First-principles data

We ran r2SCAN on an O atom (bonded to 1 Ga and 3 Zn; 3.56 Å from the defect) at interstitial H (charge +1; as a hydroxyl; nearest metals In at 2.7 Å, Zn at 2.8 Å, In at 2.8 Å, In at 3.1 Å and In at 3.1 Å) in non-crystalline InGaZnO4 formed by cooling at 270 kelvin per picosecond (remark: not checked against measurements; a learned potential made the glass; includes a lasting rearrangement of the glass; without the cell's charged background, about 0.2 eV higher per unit of positive charge; with the core hole its sign may differ) and found that its initial-state contribution to the O 1s binding energy shift from the average over O atoms in the defect-free film is 0.42 eV and its defect-induced initial-state shift in the O 1s binding energy of the same atom is 0.18 eV.